Computed values

Mg solute at the (20-21)[1-210] symmetrical tilt grain boundary in hcp Ru, solute swapped for a Ru atom 1.3 Å from the plane of the boundary, one per 0.72 nm² of boundary area by r2SCAN (remark: this method missed its lab check) -> segregation energy ΔE_seg from a bulk Ru substitutional site (negative if bound) -0.46 eV
tin segregated at the Ru(0001)∥N-terminated WC-type TaN(0001) coincidence interface, substituting on the most open Ru site, one solute atom per 1.01 nm², matched at 16:13 surface cells, rotated by 13.9°, TaN strained by 2.2% and 2.2% by r2SCAN (remark: not checked against measurements; an idealized interface, with no sites tried inside the TaN) -> segregation energy ΔE_seg from a bulk Ru substitutional site (negative if bound) -0.25 eV
interfacial Mn in the Ru(0001)/two-layer graphene coincidence supercell, substitution at the most compressed Ru site, coverage one solute per 0.82 nm², 13:16 surface-cell coincidence, twist 13.9°, graphene strained -1%/-1% by r2SCAN+rVV10 (remark: not checked against measurements; an idealized interface, with no sites tried inside the graphene) -> segregation energy ΔE_seg from a bulk Ru substitutional site (negative if bound) -0.52 eV